Simulation summary

TiGe (P63/mmc) by AM05 → N(E) within ~0.2 eV of E_F 0.588 states/eV per atom, ⟨v_F⟩ 2.938 10⁵ m/s
RhZn2In (I-4m2) by PBEsol+DMFT → long-time d-shell moment in the paramagnet (maximum over sites) 0.031 μ_B, largest instantaneous d-shell moment m_inst 1.071 μ_B, quasiparticle mass renormalization 1.061
LaYCd2 (Fm-3m) by r²SCAN → theoretical density 6.607 g cm⁻³, mean nearest-neighbor separation 3.331 angstrom, unit cell dimension a 7.692 angstrom, ⟨d_NN⟩ (Cd site, 8-fold coordination) 3.331 angstrom
ordered In0.2Ga0.2Al0.6N (R3m), (0001) plane strained biaxially by +3% by GGA-PBEsol → mean atomic volume 12.1 Å3/atom